| Crystal | Space group | System | Method | Remark | Result |
|---|---|---|---|---|---|
| [Co(C$_2$H$_7$NO)(H$_2$O)$_4$]3+ in water | - | octahedral, singlet, ligand bound by 1 alcohol OH and 1 amine N, protonated at coordinated alcohol O; ligand, in any protonation state: ethanolamine | ωB97M-V/SMD//B3LYP-D4 with no outer waters | - | intrinsic atomic orbital charge on Co 1.46 e; intrinsic atomic orbital charge on the ethanolamine ligand 0.65 e; mean intrinsic atomic orbital charge per water ligand 0.22 e; intrinsic atomic orbital charge on the most positive H 0.459 e |
| CCCHCHCC* dissociation to CCCHCCC* + H* at the (321) surface of molybdenum | - | - | r2SCAN+rVV10//rev-vdW-DF2 | not checked against measurements | reaction energy (each species adsorbed separately) 0.00 eV |
| TiO$_2$ (rutile) | - | (101) film strained 25% of the way to the lattice of SnO2, space group P1, the ideal rutile cell's axes, single domain at 0 K and fixed strain | PBEsol | the same calculation in r2SCAN+rVV10 missed its lab check; its symmetry isn't settled; undoped rutile TiO2 comes out much too soft | permittivity between fields of ±1 MV/cm (normal to the film) 409; polarization induced by 1 MV/cm (normal to the film, in the stiffer sense) 36.07 μC/cm²; energy density stored at 1 MV/cm (normal to the film, in the stiffer sense) 12.12 J/cm³ |
| 4H-SiC | P6$_3$mc | Cu substituting for Si, 4H polytype, hexagonal (h) Si site, neutral, 3 unpaired electrons, averaged over directions | HSE06 (partly with r2SCAN force constants) + T-matrix and Boltzmann transport | the same calculation in r2SCAN missed its lab check; leaves out scattering by the defect's spin or reorientation; from a small supercell, whose images affect the defect strongly | threshold defect concentration (lowering the lattice thermal conductivity at 300 K by 10%) 2.4e+18 cm⁻³; threshold defect concentration (lowering the lattice thermal conductivity at 300 K by 50%) 6.3e+19 cm⁻³ |
| reaction SF$_6$(g) + e⁻ → SF$_5$(g) + F⁻(g) | - | - | B2GP-PLYP-D3(BJ)//ωB97X-D3(BJ) | not checked against measurements | thermochemical threshold energy at 0 K 0.89 eV |
| wurtzite AlN | P63mc | vacancy of Al next to a vacancy of N, charge +1, spin 1/2, about C1 symmetry, nucleus: Al with 4 N at 1.86 to 1.89 Å, 1.86 Å from the atom with the most spin | DD-PBE0 on HSE06 geometries | the isotropic part lacks core polarization | isotropic ²⁷Al hyperfine coupling a -28.9 MHz; axial ²⁷Al hyperfine coupling b (A∥ = a + 2b) 1.44 MHz |
| free pair of neutral phosphorus and yttrium atoms | - | lowest electronic state found, head-on collision, by centre-of-mass energy | scalar-relativistic r2SCAN | not checked against measurements | distance of closest approach (at 1 eV) 1.803 Å; distance of closest approach (at 3 eV) 1.722 Å; distance of closest approach (at 10 eV) 1.546 Å; distance of closest approach (at 30 eV) 1.313 Å; distance of closest approach (at 100 eV) 1.036 Å; distance of closest approach (at 300 eV) 0.769 Å |
| bare Ru(0001) | - | band of the torsion of CH3 bonded to three Ru (one mode per cell) at the reacting site before the step Me* + H* → CH4 (earlier: CH4 dissociates at a bond to H), 1.0 nm² cell | PBEsol | such values missed their lab check in r2SCAN+rVV10 | harmonic wavenumber 495 cm-1 |
| amorphous Ga-Zn oxide (Ga:Zn = 1:2) | - | O atom (neighbours Ga at 1.86 Å (which has 4 O), Zn at 1.91 Å (4 O), Zn at 1.93 Å (4 O); 2.41 Å from the defect) at interstitial H (charge -1; as H on metal; nearest metals Zn at 1.6 Å, Zn at 1.6 Å, Zn at 2.6 Å, Zn at 2.8 Å and Zn at 3.5 Å) | HSE06 on r2SCAN geometries | such values missed their lab check; a learned potential made the glass; usually not the lowest form at this charge; includes a lasting rearrangement of the glass | quadrupole coupling C_Q of ¹⁷O 6.18 MHz; field-gradient asymmetry η 0.35 |
| a-In-Zn-O (cation ratio In:Zn = 1:2) | - | In atom (bonded to 5 O and 1 H; to 6 O without the defect; 1.94 Å from the defect) at interstitial H (charge -1; as H on metal; nearest metals In at 1.9 Å, In at 1.9 Å, In at 3.1 Å, Zn at 3.1 Å and Zn at 3.2 Å) | LAK on r2SCAN geometries | such values missed their lab check, which had only other elements; a learned potential made the glass; usually not the lowest form at this charge | quadrupole coupling C_Q of ¹¹⁵In -293 MHz |
| gas-phase dissociative ionization e⁻ + Sn(hmds)2 → Sn(hmds) + hmds⁺ (rearranged) + 2 e⁻ | - | hmds: bis(trimethylsilyl)amido | r2SCAN-D4//ωB97X-D3(BJ) | not checked against measurements | thermochemical threshold energy at 0 K 8.91 eV |
| single added Al atom in borophosphosilicate glass of composition B:P:Si = 3:2:14 | - | charge +1, mean over cells | r2SCAN+rVV10 on r2SCAN geometries | not checked against measurements; the glass is a bond-switching model | barrier to migrate 10 Å from its lowest site 4.82 eV |
| the Σ5 (210)[001] symmetric tilt grain boundary in C11b WSi2 | - | - | PBEsol + spin-orbit coupling + Landauer transport | the same calculation in r2SCAN missed its lab check on pure metals' clean boundaries; sensitive to the cell, as the crystal has few channels | specific resistance 9.16 fΩ m²; mean electron reflection probability 54.9 %; Landauer conductance per area 0.05996 ×10¹⁵ S/m² |
| gas-phase dissociative electron attachment e⁻ + ScMe2(OH) → ScMe(OH) + CH3⁻ | - | - | ωB97M-V//ωB97X-D3(BJ) | not checked against measurements | thermochemical threshold energy at 0 K 2.91 eV |
| an isolated pair of neutral Sc and Ga atoms | - | lowest electronic state found, relative to the separate atoms | scalar-relativistic MP2 | not checked against measurements | interaction energy (1.8 Å apart) 3.415 eV; interaction energy (2 Å apart) 1.438 eV; interaction energy (2.2 Å apart) 0.205 eV; interaction energy (2.4 Å apart) -0.385 eV |
| amorphous Si4O5N2 | - | reaction Si-O + H2O → Si-OH + H-O of one molecule with one Si-O bond, mean over 3 typical bonds | r2SCAN+rVV10 | this method missed its lab check on reaction energies; a learned potential made the glass; at some sites the attacked bond doesn't fully break | reaction energy (from the free gas and the empty glass, negative if favourable) 0.91 eV |
| cation–anion codoped Pca2₁ HfO$_2$ (Ta on 12.5% of cation sites, N on 6.25% of anion sites) | - | stress-free, one quasi-random Hf28Ta4O60N4 cell, uniform polarization reversal through the tetragonal structure | r2SCAN+rVV10 | this method missed its lab check; the tetragonal structure is distorted; real films switch at far lower fields | intrinsic coercive field from the path's steepest slope (forward) 16.8 MV/cm; intrinsic coercive field from the path's steepest slope (backward) 17.7 MV/cm |
| [Zn(SO$_4$)(H$_2$O)$_5$] (solvent: water) | - | octahedral, singlet, ligand bound by 1 sulfuryl O; ligand, in any protonation state: sulfate | ωB97M-V/SMD//B3LYP-D4 with no outer waters | - | intrinsic atomic orbital charge on Zn 1.57 e; intrinsic atomic orbital charge on the SO4 ligand -1.72 e; mean intrinsic atomic orbital charge per water ligand 0.03 e; intrinsic atomic orbital charge on the most positive H 0.434 e |
| free pair of neutral helium and fluorine atoms | - | lowest electronic state found, head-on collision, by centre-of-mass energy | scalar-relativistic LDA | not checked against measurements | distance of closest approach (at 1 eV) 1.244 Å; distance of closest approach (at 3 eV) 1.053 Å; distance of closest approach (at 10 eV) 0.795 Å; distance of closest approach (at 30 eV) 0.556 Å; distance of closest approach (at 100 eV) 0.3801 Å; distance of closest approach (at 300 eV) 0.2481 Å |
| amorphous In-Ga-Zn-O (In:Ga:Zn = 2:1:1) | - | In atom (with a share of the trapped electrons; neighbours O at 2.09, 2.13, 2.21 and 2.22 Å; nearest metal In at 2.84 Å; 2.54 Å from the defect) at interstitial H (charge -1; as a hydroxyl; nearest metals Ga at 2.4 Å, In at 2.5 Å, In at 2.6 Å, Zn at 2.7 Å and In at 3.0 Å) | LAK ΔSCF on r2SCAN geometries | not checked against measurements; a learned potential made the glass; it may ionize in a larger cell; metals trap two of the electrons, and in HSE06 such forms are almost never as stable as charge +1; without the cell's charged background, about 0.2 eV higher per unit of positive charge | core-level In 3d binding-energy shift (relative to its element's mean in the defect-free film) -0.15 eV |
| thermal ALD of RuSi on Ru/Si-terminated CsCl-type RuSi(110) from Ru(EtCp)2, then SiH4 | - | doses: 10 Pa for 2 s then 100 Pa for 10 s, with 5 s purges | a mean-field microkinetic model on rev-vdW-DF2 (worse than guessing on published processes) | this model missed its lab check; growth from the precursor alone may be false; the model has no sink for the precursor's carbon, so any that stays limits growth; no growth of RuSi, with solid SiC favoured; that may be false, as this functional puts deposition too far uphill | net Ru growth per cycle (100 °C) 0.00 atoms/nm²; net Si growth per cycle (100 °C) 0.00 atoms/nm²; net Ru growth per cycle (200 °C) 0.00 atoms/nm²; net Si growth per cycle (200 °C) 0.00 atoms/nm²; net Ru growth per cycle (300 °C) 0.00 atoms/nm²; net Si growth per cycle (300 °C) 0.00 atoms/nm² |
| SiH$_2$(ads) on NbSi$_2$(10-12) with Si termination | - | - | rev-vdW-DF2 | this method missed its lab check | formation energy (against SiH4(g) and H2(g)) -0.86 eV |
| precursor complex for gas-phase conversion of MoCl$_5$ and C$_6$H$_5$OH into Mo(OC$_6$H$_5$)Cl$_4$ and HCl | - | doublet; second reactant: a molecular model of a phenolic hydroxyl; surface modeled: an oxidised carbon mask, or a resist | PBE0-D3(BJ)//ωB97X-D3(BJ) | not checked against measurements | enthalpy at 298 K relative to the separated reactants -46.8 kJ/mol |
| pristine (100) surface of TiN | - | reaction [C6H4N3]* + Ru(tmm)(CO)3 → [C6H4N3]Ru(tmm)(CO)2* + CO (Ru(tmm)(CO)3 = tricarbonyl(trimethylenemethane)ruthenium) at a full inhibitor layer of benzotriazole (bound by benzotriazole → C6H4N3* + ½ H2; 5.0 per nm²), less one molecule per cell,, 1.78 nm² cell | r2SCAN+rVV10 | not checked against measurements; from a constrained structure, not a true saddle | transition-state energy (relative to the separated reactants) 4.65 eV; activation barrier (from the adsorbed state) 5.09 eV |
| amorphous In-Ga-Zn oxide (In:Ga:Zn = 5:1:3) | - | Zn atom (bonded to 4 O at 1.93 to 2.08 Å), defect-free, quenched sample 3 | r²SCAN | such values missed their lab check; a learned potential made the glass | quadrupole coupling C_Q of ⁶⁷Zn 23.2 MHz; field-gradient asymmetry η 0.76 |
| α-AlF3 | R-3c | Mg on Al's site | HSE06 | - | distance from the Mg atom to its nearest neighbour, F (charge +1) 1.79 Å; displacement of the Mg atom from the lattice site (charge +1) 0.50 Å; distance from the Mg atom to its nearest neighbour, F (charge 0) 1.84 Å; displacement of the Mg atom from the lattice site (charge 0) 0.27 Å; distance from the Mg atom to its nearest neighbour, F (charge -1) 1.93 Å; displacement of the Mg atom from the lattice site (charge -1) 0.00 Å |
| I in place of one Ni atom 2.1 Å below the Al/Ni-terminated NiAl(110) surface | - | - | rev-vdW-DF2 | metastable, as a structure with a displaced host atom lies over 1 eV lower | height of I above the clean surface's top atoms -1.53 Å; displacement of I from the lattice site 0.61 Å; distance from I to the nearest Ni 2.55 Å; distance from I to the nearest Al 2.71 Å; Bader charge of I -0.92 e; largest displacement of a host atom 0.80 Å |
| trigonal YOF | - | Ru substituting for Y | r²SCAN | the spin is unsure | unpaired electrons (charge +3) 2; unpaired electrons (charge +2) 1; unpaired electrons (charge +1) 0.0; unpaired electrons (charge 0) 3; unpaired electrons (charge -1) 2; unpaired electrons (charge -2) 1 |
| heavily doped GaAs (F-43m) with 1.56% substitution of As by Te ([Te] = 3.4×10²⁰ cm⁻³) | - | periodic array of neutral dopants, at the undoped r2SCAN lattice, no spin-orbit coupling | TASK on r2SCAN geometries | not checked against measurements | energy of the conduction valley at L relative to the band edge (undoped host) 0.338 eV; change on doping in the energy of the conduction valley at L relative to the band edge -0.013 eV |
| free pair of neutral germanium and hafnium atoms | - | lowest electronic state found, relative to the separate atoms | scalar-relativistic ωB97M-V | not checked against measurements | interaction energy (0.35 Å apart) 8033.2 eV; interaction energy (0.4 Å apart) 5421.4 eV; interaction energy (0.45 Å apart) 3795.6 eV; interaction energy (0.5 Å apart) 2728.3 eV; interaction energy (0.6 Å apart) 1457.0 eV; interaction energy (0.7 Å apart) 797.3 eV |
| Re adatom on a free-standing 1T-SnS$_2$ monolayer with a nearest-neighbour S divacancy across the layer, one vacancy in the top and one in the bottom face | - | - | rev-vdW-DF2 on r2SCAN+rVV10 geometries | the same calculation in r2SCAN+rVV10 missed its lab check; a second code binds it more weakly | binding energy (at its deepest site, against the free atom, positive if bound) 6.47 eV |
| (2×1) Ge(001) with H termination everywhere else | - | band of the rock of GeH3 bonded to Ge (2 modes per cell) at the reacting site before the step GeH3* → GeH* + H2(g) (at the two atoms of one dimer (Ge-GeH3 and Ge-H)), 2.6 nm² cell | PBEsol | not checked against measurements | infrared intensity (per cell, field normal to the surface) 0.7 km/mol |